Calculated properties

According to AM05, Cd₂LaPt [No. 63] (remark: doubtful: it includes the strain energy of another functional's geometry) has a formation energy of -0.65 eV/atom.
At the DFT (r2SCAN) level, AlBSb₂ [No. 160] shows a density of states within about 0.2 eV of the Fermi level of 0.025 states/eV per atom, a shear modulus (Hill average) of 44.40 GPa, a Young's modulus (Hill average) of 109.7 GPa, an elastic constant C11 of 126.8 GPa, an elastic constant C12 of 33.37 GPa and an elastic constant C13 of 34.45 GPa.
At the r2SCAN+D3(BJ) level, C4H10Se [P21] shows a hole mass (harmonic mean over directions) of 4.051 m_e.
According to DFT (r2SCAN), BaCa2Al [Cmcm] has an elastic Debye temperature of 200.9 K.
At the hybrid DFT (HSE06) level, CoCr₂SnO₆ [No. 146] shows a net magnetic moment of 0.30 μB/atom.
At the optB86b-vdW level, Co8BC3 [C2/m] (no spin) (remark: doubtful: it includes the strain energy of another functional's geometry) shows an energy relative to the ferromagnetic start of 0.09 meV per Co atom.
According to DFT (r2SCAN), MgSnCSe [No. 39] has an energy relative to the I212121 order of 52.97 meV/atom.
According to DFT (PBEsol), AuGe₄ [No. 68] has a formation energy of 0.09 eV/atom.